Computed values

- Hf₃Fe [Pnma]: DFT (PBEsol) density of states N(E) averaged over approximately EF ± 0.4 eV 1.069 states/eV per atom, E − E(Cmcm) 20.16 meV atom⁻¹
- Rh₅Sn₃ [Cmmm], (001) in-plane biaxial strain of -1.2%: HLE17 density of states N(E) averaged over approximately EF ± 0.2 eV 0.682 states/eV per atom
- MoGa₂SbO₈ [Cmmm]: HSE06 hybrid DFT (remark: not the ground state) largest local magnetic moment (spin contribution) 0.892 μ_B
- Hf₂MoMn₃ [R3̄m]: DFT (PBEsol) bulk modulus 198 GPa